A Cd_{Sb} center (site 4 of 6) in BiInSb6Te12 (space group P1) (1 in 12) was studied in r2SCAN+D3(BJ), where its substitution energy equals -0.3 eV.
A (010) slab of FeAsTe (space group P21/c) (9.1 Å film) was studied in DFT (LDA), where its work function equals 5.0 eV.
Sc6As3Sb2Bi (space group C2/m) was studied in DFT-r2SCAN, where its mean distance from As to its 6 nearest neighbours equals 2.766 Å.
Within DFT-r2SCAN, a Nb_{Sn} center in stannite-type silver zinc tin sulfide (1 in 4) is found to have a net spin moment of the cell of 0.931 μB and a largest spin moment on one atom of 0.594 μB.
Within DFT-r2SCAN, Hf3TiPd2 (space group P4mm) is found to have a lattice constant a of 3.235 Å and a lattice constant c of 10.58 Å.
Within DFT-r2SCAN, the (110) surface of Sr2OTe (space group Cmcm) (12.2 Å film) is found to have an ionization energy of 4.5 eV.
Within DFT-r2SCAN, N substituting for O in antiperovskite Rb3AuO (space group Pm-3m) (1 in 7) is found to have a substitution energy of 5.0 eV.
A neutral Va_{Zn} center (site 2 of 3) in Sr2Zn4Ga3Ge (space group C222) (30-atom cell) was studied in DFT-r2SCAN, where its density of states within about 0.4 eV of the Fermi level equals 0.372 states/eV per atom.
Ca substituting for Sc (8-fold site) in Sc5Si3 (space group P63/mcm) (1 in 30) was studied in rVV10, where its density of states within about 0.4 eV of the Fermi level equals 0.679 states/eV per atom.
Within DFT-HSE06, a Sn_{In} center (site 1 of 3) in Ag2In (space group P-6m2) (1 in 16) (remark: doubtful: it includes the strain energy of another functional's geometry) is found to have a substitution energy of 0.4 eV.
A (110) slab of Nb3Cr (space group Fm-3m) (11.2 Å film) was studied in HISS (remark: doubtful: it includes the strain energy of another functional's geometry), where its surface energy equals 2.6 J/m2.
Within r2SCAN+SOC, a (100) slab of BaIr2GaSn (space group P4/nmm) (4.4 Å film) (remark: doubtful: it includes the strain energy of another functional's geometry) is found to have a surface energy of 0.8 J/m2.
Within DFT-PBEsol, a Ga_{Si} center (5-fold site) in Sr2Pd4ZnSi3 (space group P-4m2) (16.7% Ga) is found to have a density of states within about 0.4 eV of the Fermi level of 0.511 states/eV per atom.
InGa3As2P2 (space group Pmm2) was studied in DFT-HSE06, where its lattice constant a equals 3.999 Å, its lattice constant b equals 8.039 Å, its lattice constant c equals 5.687 Å, its density equals 4.866 g/cm³, its mean distance to the nearest neighbour equals 2.422 Å and its mean distance from Ga to its 4 nearest neighbours equals 2.424 Å.
Within DFT-r2SCAN, a (010) slab of ScSbTe3 (space group Pnma) (6.3 Å film) is found to have a mean distance to the nearest neighbour of 2.746 Å, a distance between the film's outermost nuclei of 4.788 Å and a shortest distance between two atoms of 2.638 Å.
A 2D form of PtSSe (space group P-3m1) (1 layer) was studied in DFT (LDA) (remark: doubtful), where its ionization energy equals 6.5 eV.
Within PET-OMAD-S (machine-learned potential), the (110) surface of BaLa2Zn3 (space group P4/mmm) (5.3 Å film) is found to have a surface energy of 0.6 J/m2.
Within DFT-r2SCAN, a P_{O} center (site 1 of 2) in Na5PuO6 (space group C2/m) (1 in 18) (remark: doubtful: it includes the strain energy of another functional's geometry) is found to have a substitution energy of 6.1 eV.
A Rh_{Be} center in beryllium telluride (space group F-43m) (1 in 27) was studied in DD-r2SCANH, where its theoretical gap between filled and empty levels equals 1.256 eV, its net spin moment of the cell equals 3 μB and its largest spin moment on one atom equals 1.459 μB.
Within sX-LDA, the (11-20) surface of Cs3RbK2Sb2 (space group P3m1) (12.3 Å film) (remark: doubtful) is found to have a theoretical smallest direct gap of 0.297 eV.
A neutral C_{i} center in MoCo2Al (space group P4/mmm) (32-atom cell, from the pure elements) was studied in r2SCAN+rVV10, where its formation energy equals 0.5 eV.
A neutral Va_{N} center (site 5 of 6) in Ga3AlB4N8 (space group Cm) (32-atom cell) was studied in rVV10, where its net spin moment of the cell equals 1 μB and its largest spin moment on one atom equals 0.073 μB.
A (11-20) slab of PbCd2STe2 (space group P3m1) (11.7 Å film) was studied in DFT-HSE06, where its surface energy equals 0.2 J/m2.
Within r2SCAN+rVV10, Y2CI2 (space group P-3m1) is found to have a hole mass (harmonic mean over directions) of 0.491 m_e.
Mg2Rh2Si (space group P4/mbm) was studied in OFR2, where its density of states within about 0.2 eV of the Fermi level equals 0.457 states/eV per atom.
MnPSe4 (space group C2/m) was studied in HSE12s, where its density of states within about 0.2 eV of the Fermi level equals 0.357 states/eV per atom, its spin polarisation near the Fermi level equals 15.99 % and its largest spin moment on one atom equals 3.917 μB.
Within r2SCAN+D3(BJ), a Sb_{S} center (site 2 of 4) in TiSn2PtS8 (space group P-3m1) (1 in 24) is found to have a lattice constant a of 3.609 Å, a lattice constant c of 22.39 Å, a mean distance from the doped site to its 3 nearest neighbours of 2.587 Å and a change in volume per atom of 0.207 %.
A (100) slab of CaCo2B2N (space group I4/mmm) (3.4 Å film) was studied in r2SCAN+rVV10, where its work function equals 3.9 eV.
Sc substituting for Bi in Bi2Ge3O9 (space group P63/m) (1 in 4) was studied in DFT-HSE06, where its theoretical widest gap near the Fermi level equals 4.738 eV and its theoretical gap between filled and empty levels equals 4.738 eV.
Within DFT-r2SCAN, a (10-10) slab of FrSnAs (space group P63mc) (11.0 Å film) is found to have a work function of 2.6 eV.
Within r2SCAN+D4, Au7Ag3 (space group P-1) is found to have a density of states within about 0.4 eV of the Fermi level of 0.247 states/eV per atom.
La2Ni2AsP (space group P-6m2) was studied in DFT-PBEsol, where its volume equals 19 Å³/atom.